Sc<sub>2</sub>PbTe<sub>4</sub> (space group R-3m, no. 166) was studied in HSE06 hybrid DFT, where its computed band-gap energy equals 1.05 eV.

Within HSE06 hybrid DFT, InY<sub>3</sub>N<sub>4</sub> (space group C2/c, no. 15) (remark: doubtful: it includes the strain energy of another functional's geometry) is found to have an E − E(C2/m order, 42% unlike pairs) of -0.446 meV/atom.